According to r2SCAN+D3(BJ), TiS3 [Cmcm] has a lowest ω_opt(Γ) (< 0 if imaginary) of 71.02 cm^-1.

At the PET-OMAD-S (machine-learned potential) level, TiRhAl2 [P4/mmm] (remark: without LO-TO splitting) shows a highest phonon wavenumber at q = 0 (without LO–TO splitting) of 335 cm^-1.

According to DFT-LDA, Al2SeS [P2/m] has an E_form of -0.84 eV per atom.

At the HSE06 hybrid DFT level, NiCuPb2 [P-3m1] shows a mean density of states in a window of roughly ±0.2 eV centred on EF of 0.339 states/eV per atom, an average Fermi velocity of 10.92 10⁵ m/s, a Voigt–Reuss–Hill shear modulus of 29.04 GPa, a Young's modulus (Voigt–Reuss–Hill average) of 77.58 GPa, an elastic stiffness constant C11 of 108.3 GPa and an elastic stiffness constant C12 of 70.29 GPa.

At the DFT (PBEsol) level, Ta4WMoPt2 [Amm2] shows a mean density of states in a window of roughly ±0.2 eV centred on EF of 0.767 states/eV per atom, a Voigt–Reuss–Hill shear modulus of 79.55 GPa, a Young's modulus (Voigt–Reuss–Hill average) of 215.9 GPa, a Hill-averaged Poisson ratio of 0.357, a longitudinal sound speed in the polycrystalline material of 4.517 km s⁻¹ and a transverse acoustic velocity vT in polycrystalline form of 2.128 km s⁻¹.

According to DFT (PBEsol), Mg3VRh4 [P4/mmm] has a compression modulus of 156 GPa.

At the MS-PBEl level, Cu2Al [P-3m1] shows a volume per atom of 12.4 A^3/atom.

At the DFT (PBEsol) level, Pb5SeTe4 [C2/m] (biaxial ε∥ = +2%, (010) plane) shows a calculated electronic band gap of 0.42 eV.

At the r2SCAN meta-GGA level, HfZr3C4 [I4/mmm] shows a volume per atom of 12.9 A^3/atom.

At the DFT (PBEsol) level, Ca2Ag8ZnHg [P-6m2] shows a compression modulus of 81 GPa.

At the DFT (PBEsol) level, LuSc2InN4 [I4/mmm] shows an E_form of -1.44 eV per atom.

According to r2SCAN meta-GGA, MgCd4S5 [R3m] has a volume per atom of 24.8 A^3/atom.

According to PET-OMat-S (machine-learned potential), Ti5VNiPd [Pmm2] (+4.5% equibiaxial strain in (100), other strain components zero) has a lowest ω_opt(Γ) (< 0 if imaginary) of 108.2 cm^-1.

At the DFT-LDA level, Sc2Au2CuAg [I4/mmm] shows a mean density of states in a window of roughly ±0.4 eV centred on EF of 0.347 states/eV per atom.

At the DFT (PBEsol) level, HfZrSn2O8 [Immm] shows a compression modulus of 203 GPa.

At the SCAN+rVV10 level, CaRhGeSi2 [I4mm] shows a mean density of states in a window of roughly ±0.2 eV centred on EF of 0.346 states/eV per atom.

At the r2SCAN meta-GGA level, MgB2C2 [Pnnm] (at 10 GPa) shows an a-axis lattice constant of 4.539 Å, a b-axis length of 6.873 Å, a lattice constant c of 2.738 Å, a crystallographic density Dx of 2.720 g cm⁻³, a ⟨dNN⟩ of 1.698 Å and a shortest Mg–X distance (X in the first shell) of 2.273 Å.

At the optB88-vdW level, K2WO2F4 [C2/m] shows an E_form of -2.83 eV per atom.

At the PET-OMAD-S (machine-learned potential) level, BeZnS2 [I-42d] shows a compression modulus of 84 GPa.

According to DFT-LDA, TiNiP [P-6m2] has a mean density of states in a window of roughly ±0.2 eV centred on EF of 0.710 states/eV per atom and an average Fermi velocity of 3.174 10⁵ m/s.

According to DFT (PBEsol), MgZn3Te3Se [Amm2] has an E_form of -0.52 eV per atom.

At the rigid-ion Morse (force field) level, Ba2SiGeO6 [Fm-3m] (remark: without LO-TO splitting) shows a highest phonon wavenumber at q = 0 (without LO–TO splitting) of 782 cm^-1.

At the r2SCAN+rVV10 level, Sn3CdO4 [Amm2] shows a crystallographic density Dx of 6.599 g cm⁻³, a ⟨dNN⟩ of 2.163 Å, an a-axis lattice constant of 3.864 Å, a b-axis length of 7.466 Å, a lattice constant c of 9.291 Å and a mean distance between the cadmium site and the 4 closest atoms of 2.257 Å.

According to r2SCAN+D3(BJ), ZnN6 [P21/c] has a shortest Zn–X distance (X in the first shell) of 1.976 Å and a maximum distance from Zn to its first-shell neighbors of 2.034 Å.